Simulation summary

[optB88-vdW//r2SCAN+rVV10] pristine Ru(0001), reaction HfCl4 → HfCl4* (between the inhibitors) at a full inhibitor layer of butanal (bound by butanal → C4H7O* + ½ H2; 3.8 per nm²), 1.57 nm² cell (remark: not checked against measurements; the inhibitors move aside, over an unknown barrier): reaction energy from the separated reactants to the adsorbed products = -2.59 eV
[optB88-vdW//rev-vdW-DF2] dissociation step *Mo(CO)3 → *Mo(CO)2 + *CO on the (111) facet of Mo (remark: this method puts whole depositions too far uphill): reaction energy relative to isolated adsorbed species, without coadsorbate interactions = 0.08 eV
[optB88-vdW//rev-vdW-DF2] splitting of WO(OH)* into WO* and OH* on the tetragonal WSi2(112) surface with silicon as the outermost layer (remark: this method puts whole depositions too far uphill): reaction energy relative to isolated adsorbed species, without coadsorbate interactions = -0.26 eV
[r2SCAN+rVV10//rev-vdW-DF2] decomposition of surface-bound CHCHO to surface-bound CHCO and hydrogen adatom on Cu(111) (remark: not checked against measurements): reaction energy relative to isolated adsorbed species, without coadsorbate interactions = 0.22 eV
[optB88-vdW//r2SCAN+rVV10] amorphous SiO2 with 4.1 OH per nm², carrying the product of O-H* + Ru(EtCp)(dmpd) → O-Ru(EtCp)* + Hdmpd, reaction Ru(EtCp)* + H2 → RuH* + EtCpH, 1.45 nm² cell (remark: not checked against measurements; a structure isn't fully relaxed; one patch of a glass that a learned potential made; the precursor's own reaction is doubtful; the reference surface isn't in its lowest form; the reference surface relaxed to a lower form; the slab has a lower form): ΔE, separated reactants → separated products = 3.93 eV, reaction energy for desorption of the gaseous product = 3.94 eV
[rev-vdW-DF2//r2SCAN+rVV10] hydroxylated monoclinic HfO2 (-111) surface with 2.3 terminal OH/nm² and 2.3 bridging OH/nm², etch step HF(g) → F (on 1 Hf) + H (on 1 O) (HF splitting its H-F bond, starting over Hf and O), 1.31 nm² cell (remark: not checked against measurements): reaction energy from the separated reactants to the product = -1.57 eV
[optB88-vdW//rev-vdW-DF2] iodine abstraction by the Si-terminated CoSi2(111) surface (SiIN(C(CH3)(NCH(CH3)2))(CH(CH3)2)* → SiN(C(CH3)(NCH(CH3)2))(CH(CH3)2)* + I*) (remark: not checked against measurements): reaction energy relative to isolated adsorbed species, without coadsorbate interactions = -0.39 eV
[ωB97M-V//r2SCAN+rVV10] amorphous Si3N4 with 4.3 NH2 and 4.3 NH per 100 Å² of surface, reaction [CHO2]* + Hf(NMe2)4 → NMe2* + [CHO2]Hf(NMe2)3 (Hf(NMe2)4 = tetrakis(dimethylamido)hafnium) at a full inhibitor layer of HCOOH (bound by HCOOH + NH2* → CHO2* + NH3; 4.3 per nm²), less one molecule per cell,, 1.16 nm² cell (remark: not checked against measurements; its edge-sharing tetrahedra may be unusually reactive; one patch of a glass that a learned potential made; the slab has a lower form): reaction energy from the separated reactants to the adsorbed products = -1.74 eV, ΔE, separated reactants → separated products = -0.87 eV
[RPBE//rev-vdW-DF2] the reaction SiH4* + Cl* → SiH3* + HCl* on Ru/Si-terminated CsCl-type RuSi(110) (remark: not checked against measurements): reaction energy relative to isolated adsorbed species, without coadsorbate interactions = 0.62 eV
[rev-vdW-DF2] surface reaction [Al(CH3CH(CH3)O)Cl]_ad → [Al(CH3CH(CH3)O)]_ad + Cl_ad on γ-TiAl(110) terminated by Al (remark: this method puts whole depositions too far uphill): reaction energy relative to isolated adsorbed species, without coadsorbate interactions = 0.83 eV
[rev-vdW-DF2//r2SCAN+rVV10] H-covered Si(001)-2×1, calculated in a cell of four dimers, reaction H* + H* → H2(g) (recombinative desorption) at neighbouring atoms of two dimers in one row (Si-H and Si-H), 1.18 nm² cell (remark: not checked against measurements): E_rxn to fully separated products = 2.25 eV, energy change of reaction up to the adsorbed products = 2.16 eV, energy cost of desorbing the gaseous product from the surface = 0.08 eV
[RPBE//rev-vdW-DF2] transfer of CO from adsorbed Ir(CO) to the Ir(211) surface, leaving an Ir adatom (remark: this method puts whole depositions too far uphill): reaction energy relative to isolated adsorbed species, without coadsorbate interactions = -0.01 eV
[r2SCAN+rVV10] a-SiCN:H with 39 at.% H (modeled as Si36N22C28H54), reaction Si-C + H2O → Si-OH + H-C of one molecule with one Si-C bond, at one 1.91 Å bond picked for a low transition state, with the attacked Si bonded to 1 N and 3 C, and the leaving C to 4 Si at angles of 99°, 102° and 108° to the bond (remark: this method missed its lab check on reaction energies; the glass is a bond-switching model): net reaction energy E_rxn (reference: molecule in vacuum and empty glass matrix, negative values favorable) = -0.27 eV
[RPBE//rev-vdW-DF2] reaction NH3* + F* → NH2* + HF* on Si-terminated tetragonal MoSi2(112) (remark: not checked against measurements): reaction energy relative to isolated adsorbed species, without coadsorbate interactions = 1.33 eV
[r2SCAN+rVV10//rev-vdW-DF2] dissociation of adsorbed (CH3)3CNH2 into adsorbed CH3C(CH2)(CH3)NH2 and H on the N/Ti-terminated TiN(100) surface (remark: not checked against measurements): reaction energy relative to isolated adsorbed species, without coadsorbate interactions = 0.66 eV
[rev-vdW-DF2] H transfer from adsorbed H2O to adsorbed acac, giving Hacac* + OH*, on Ni(111), Hacac: acetylacetone (enol), acac: acetylacetonate (remark: not checked against measurements): reaction energy relative to isolated adsorbed species, without coadsorbate interactions = 0.00 eV